{"compound": "slab model of the orthorhombic Pca21 ZrO₂ (110) surface (free-standing, 8 cation layers)", "system": "polar axis along c, 3 O replaced by NH on each surface per 37 Å² cell", "method": "r²SCAN+rVV10", "remark": "not checked against measurements; sensitive to the arrangement of H", "average cation–NH bond length for NH coordinated to 3 cations on the higher-vacuum-level face [Å]": 2.21, "average Bader charge of NH bonded to 3 cations on the surface with the higher vacuum level [e]": -1.20, "average bond length of NH₂ bonded to 1 cation on the surface with the higher vacuum level [Å]": 2.09, "average Bader charge of NH₂ bonded to 1 cation on the surface with the higher vacuum level [e]": -0.64, "average bond length d_avg of O coordinated to 3 metal atoms at the surface with higher E_vac [Å]": 2.12, "average Bader charge of 3-fold cation-coordinated oxygen at the higher-vacuum-level surface [e]": -1.34}
{"compound": "slab model of the orthorhombic Pca21 Hf₀.₅Zr₀.₅O₂ (111) surface (free-standing, 5 cation layers)", "system": "P along c, Hf and Zr ordered on alternate planes, 2 NH substituted for as many O per 45 Å² on each face", "method": "r²SCAN+rVV10", "remark": "not checked against measurements", "mean length of the bonds from NH to its 3 coordinating metal ions at the positive polar termination [Å]": 2.29, "average Bader charge q_B of NH bridging 3 cations on the positively polarised face [e]": -1.25, "mean d(M–O_2c) at the P⁺ surface [Å]": 2.02, "average net atomic charge (Bader) of oxygen with 2 cation neighbors at the polarization's positive face [e]": -1.29, "mean d(M–O_3c) at the P⁺ surface [Å]": 2.14, "average net atomic charge (Bader) of oxygen with 3 cation neighbors at the polarization's positive face [e]": -1.35}